corundum (Al₂O₃), Zr_Al-C_O associate, charge 0, spin 1/2, about C1 symmetry, nucleus: O with 4 Al at 1.85 to 2.01 Å, 2.66 Å from the atom with the most spin; r²SCAN on HSE06 geometries; e²qQ/h for ¹⁷O: 2.60 MHz; Voronoi spin population of the atom: 0.036 electrons
HfO₂ (space group Pca2₁), Si_Hf-N_O associate, charge 0, spin 1/2, on the O site with 3 Hf at a mean 2.10 Å, about C1 symmetry, nucleus: O with 3 Hf at 2.01 to 2.16 Å, 2.88 Å from the atom with the most spin; r²SCAN on HSE06 geometries (remark: this charge is never the stable one; the electron may be partly the host's own); e²qQ/h for ¹⁷O: 1.80 MHz; Voronoi spin population of the atom: 0.016 electrons
monoclinic ZrO₂ (space group P2₁/c), N_O-N_O associate, charge +3, spin 1/2, on the O site with 3 Zr at a mean 2.09 Å and the O site with 3 Zr at a mean 2.09 Å, about C1 symmetry, nucleus: O with 4 Zr at 2.15 to 2.26 Å, 2.63 Å from the atom with the most spin; r²SCAN on HSE06 geometries; e²qQ/h for ¹⁷O: -0.87 MHz; Voronoi spin population of the atom: 0.009 electrons
HfZrO₄ (space group Pc), Y_Hf-Ga_Hf associate, polar orthorhombic phase, Hf and Zr in alternate (001) planes, charge -1, spin 1/2, about C1 symmetry, nucleus: O with 2 Hf at 2.05 to 2.14 Å and 1 Zr at 2.16 Å, 4.98 Å from the atom with the most spin; r²SCAN on HSE06 geometries (remark: a lower, rearranged state exists); e²qQ/h for ¹⁷O: 0.98 MHz; Voronoi spin population of the atom: 0.031 electrons